Simulation summary

LiGaPb2O6 (P-31m) was studied in PBEsol, where its lattice parameter a equals 5.390 Å and its unit-cell edge length c equals 4.709 Å.